Simulation summary

A Ge substitutional on Al next to a Ge substitutional on Al (Ge_Al–Ge_Al) in AlN (charge +1, spin 1/2, about Cs symmetry, nucleus: N with 3 Al at 1.90 to 1.91 Å and 1 Ge at 1.94 Å, 1.94 Å from the atom with the most spin, mean of 2 alike) was studied in PBEsol on HSE06 geometries (remark: this charge is never the stable one), where its ¹⁴N isotropic hyperfine coupling constant equals 38.0 MHz, its ¹⁴N anisotropic hyperfine constant b (A∥ = a + 2b) equals 2.67 MHz, its C_Q(¹⁴N) equals 1.68 MHz and its Voronoi atomic spin population ρ equals 0.065 electrons.
A Ca substitutional on Ga (Ca_Ga) in GaN (charge +1, spin 1, about Cs symmetry, nucleus: N with 3 Ga at 1.96 to 1.98 Å and 1 Ca at 2.26 Å, with the most spin, mean of 2 alike) was studied in r2SCAN on HSE06 geometries (remark: in a test radical the isotropic part was over 25% off the all-electron value), where its ¹⁴N isotropic hyperfine coupling constant equals 18.0 MHz and its ¹⁴N anisotropic hyperfine constant b (A∥ = a + 2b) equals 13.3 MHz.
A N substitutional on O next to a Zr substitutional on Hf (N_O–Zr_Hf) in monoclinic HfO2 (charge 0, spin 1/2, on the O site with 3 Hf at a mean 2.08 Å, about C1 symmetry, nucleus: N with 2 Hf at 2.10 to 2.11 Å and 1 Zr at 2.19 Å, part of the defect and with the most spin) was studied in DFT-HSE06 (remark: this charge is never the stable one), where its ¹⁴N isotropic hyperfine coupling constant equals 16.0 MHz, its ¹⁴N anisotropic hyperfine constant b (A∥ = a + 2b) equals 36.1 MHz, its C_Q(¹⁴N) equals 6.62 MHz, its quadrupolar asymmetry parameter η_Q equals 0.05, its Voronoi atomic spin population ρ equals 0.847 electrons and its N_s↑ − N_s↓ in the atom's PAW sphere equals 0.016 electrons.
Within DD-PBE0 on HSE06 geometries, N on O's site next to N on O's site in hexagonal La2O3 [P-3m1] (charge +2, spin 1, on the O site with 6 La at a mean 2.73 Å and the O site with 4 La at a mean 2.39 Å, about Cs symmetry, nucleus: N with 1 N at 1.26 Å and 3 La at 2.46 to 2.61 Å, part of the defect, 1.26 Å from the atom with the most spin) is found to have a ¹⁴N isotropic hyperfine coupling constant of 7.71 MHz, a ¹⁴N anisotropic hyperfine constant b (A∥ = a + 2b) of -10.5 MHz and a Voronoi atomic spin population ρ of 0.806 electrons.
Within r2SCAN on HSE06 geometries, a Mg substitutional on B next to a N-on-B antisite defect (Mg_B–N_B) in h-BN (at the measured lattice, charge 0, spin 1/2, about C1 symmetry, nucleus: N with 1 N at 1.41 Å and 2 B at 1.46 to 1.54 Å, 1.41 Å from the atom with the most spin) (remark: in a test radical the isotropic part was over 25% off the all-electron value) is found to have a ¹⁴N isotropic hyperfine coupling constant of 1.35 MHz and a ¹⁴N anisotropic hyperfine constant b (A∥ = a + 2b) of 4.32 MHz.
A Co substitutional on Si (Co_Si) in sinoite (N2OSi2) (charge +1, spin 3, about C1 symmetry, nucleus: N with 2 Si at 1.75 to 1.76 Å and 1 Co at 1.91 Å, 1.91 Å from the atom with the most spin) was studied in r2SCAN on HSE06 geometries (remark: in a test radical the isotropic part was over 25% off the all-electron value), where its ¹⁴N isotropic hyperfine coupling constant equals 13.1 MHz and its ¹⁴N anisotropic hyperfine constant b (A∥ = a + 2b) equals 3.45 MHz.
A N substitutional on O next to a Sc substitutional on Zr (N_O–Sc_Zr) in monoclinic O2Zr (charge -1, spin 1/2, on the O site with 4 Zr at a mean 2.21 Å, about C1 symmetry, nucleus: N with 3 Zr at 2.15 to 2.21 Å and 1 Sc at 2.56 Å, part of the defect and with the most spin) was studied in r2SCAN on HSE06 geometries (remark: this charge is never the stable one; in a test radical the isotropic part was over 25% off the all-electron value), where its ¹⁴N isotropic hyperfine coupling constant equals 38.7 MHz and its ¹⁴N anisotropic hyperfine constant b (A∥ = a + 2b) equals 35.3 MHz.
A Hf substitutional on Si next to a P substitutional on Si (Hf_Si–P_Si) in β-N4Si3 (charge 0, spin 1/2, about C1 symmetry, nucleus: N with 3 Si at 1.73 to 1.76 Å, 3.17 Å from the atom with the most spin) was studied in DFT-HSE06 (remark: this charge is never the stable one), where its ¹⁴N isotropic hyperfine coupling constant equals 38.2 MHz, its ¹⁴N anisotropic hyperfine constant b (A∥ = a + 2b) equals 2.16 MHz, its C_Q(¹⁴N) equals -2.07 MHz, its quadrupolar asymmetry parameter η_Q equals 0.26, its Voronoi atomic spin population ρ equals 0.070 electrons and its N_s↑ − N_s↓ in the atom's PAW sphere equals 0.012 electrons.
Within DFT-HSE06, a N substitutional on O next to a N substitutional on O (N_O–N_O) in α-quartz GeO2 (charge +1, spin 1/2, about C1 symmetry, nucleus: N with 1 N at 1.35 Å and 2 Ge at 1.95 to 1.96 Å, part of the defect and with the most spin) is found to have a ¹⁴N isotropic hyperfine coupling constant of 29.5 MHz, a ¹⁴N anisotropic hyperfine constant b (A∥ = a + 2b) of 26.2 MHz, a C_Q(¹⁴N) of 3.34 MHz, a quadrupolar asymmetry parameter η_Q of 0.47, a Voronoi atomic spin population ρ of 0.486 electrons and a N_s↑ − N_s↓ in the atom's PAW sphere of 0.016 electrons.